Calculated properties

| Compound | Symmetry | Case | Method | Remark | Surface formation energy [J m-2] |
|---|---|---|---|---|---|
| TiZn$_{12}$Ge$_{5}$O$_{24}$ | P1 | (10$\bar{1}$) surface | r2SCAN | - | 1.09 |
| antiperovskite ZnNi$_{3}$N | - | (111) surface, non-spin-polarized | r2SCAN | - | 1.85 |
| InZnPd | Cmcm | (010) surface | r2SCAN | - | 1.08 |
| Ca5Ge3 | I4/mcm | (213) surface | r2SCAN | - | 0.80 |
| ScMn6Sn6 | P6/mmm | (0001) surface | RPBE | - | 0.76 |
| RhYO$_{3}$ | Pnma | (010) surface | r2SCAN | may be polar | 2.13 |
| BaGaGe | P63/mmc | (11-28) surface | r2SCAN | - | 0.63 |
| Zr$_{7}$N$_{8}$ | P$\bar{1}$ | (1$\bar{1}$2) surface | r2SCAN | - | 1.44 |
| PdNi$_{2}$ | I4$_{1}$/amd | (114) surface | r2SCAN | - | 1.86 |
| VNiSi | Pnma | (112) surface | r2SCAN | - | 2.29 |
| PrSiI | P$\bar{3}$m1 | (0001) surface | r2SCAN+rVV10 | - | 0.12 |
| Zr$_{2}$Y$_{3}$N$_{4}$ | P$\bar{3}$m1 | (0001) surface | r2SCAN | - | 1.15 |